DFT results

## Ta2O5 (C2/m, monoclinic)
HSE06+BSE results
EB of the lowest-lying direct exciton: 0.776 eV
energy of the lowest optically active exciton: 4.102 eV
strong-absorption onset (α = 10 μm⁻¹): 3.960 eV
optical reflectance for 589 nm light: 12.15 %
refractive index at 589 nm: 2.070
expt.: Ta2O5 (phase not stated): refractive index = 2.24 (single crystal, at 514.5 nm)

## SrCaLa2Ag2Se6 (Pm)
MACE-MPA-0 (machine-learned potential) results
VRH shear modulus G: 22.52 GPa
aggregate Young's modulus Y (VRH): 57.64 GPa
Voigt-Reuss-Hill Poisson ratio ν_VRH: 0.280
longitudinal sound velocity vl (polycrystalline): 3.661 km/s
isotropic aggregate VS: 2.025 km/s
Debye temperature derived from elastic moduli: 222.3 K

## PbH3Br (Cmc21, orthorhombic)
rVV10 results
volume per atom: 18.9 Å³/atom

## ScPt7 (Fm-3m)
PET-OMAD-S (machine-learned potential) results
heat of formation: -0.53 eV per atom

## H2Cd2O3 (P-3m1, trigonal)
HSE06+D3(BJ) results
computed band gap: 2.11 eV

## Zr4InBi (Cmmm)
MVS results
D(E) averaged from about 0.2 eV below to about 0.2 eV above EF: 0.568 states/eV per atom

## PbBiSe2F (P4/nmm, tetragonal), in the BaBiSe2F lattice
PBEsol results
effective mass of electrons: 0.18 m_e

## ZrMoWO8 (Cm), at 12 GPa
PBEsol results
volume per atom: 11.7 Å³/atom

## Nb2MoCo6Al3 (P4/mmm, tetragonal)
mBEEF results
remark: doubtful: it includes the strain energy of another functional's geometry
heat of formation: -0.35 eV per atom

## InGa3SbAs3 (P3m1, trigonal)
M06 results
computed direct gap Eg,dir: 0.651 eV

## CuInSn (P4mm, tetragonal), at 4 GPa
r2SCAN results
a: 3.142 angstrom
c-axis lattice parameter: 11.97 angstrom
density ρ: 8.349 g/cm3
mean nearest-neighbour distance: 2.858 angstrom

## Zr12In2BiAs (Fm-3)
PBEsol results
heat of formation: -0.33 eV per atom